First-principles data

Compound & Space group & Functional & Lattice constant a [Å] & Lattice constant b [Å] & Lattice constant c [Å] & Density [g/cm³] & Mean distance to the nearest neighbour [Å] & Β of the conventional cell [°] \\
\hline
Ge$_7$S$_2$Se$_5$ & #12 & DFT (PBEsol) & 16.93 & 3.887 & 9.516 & 5.535 & 2.713 & 112.0 \\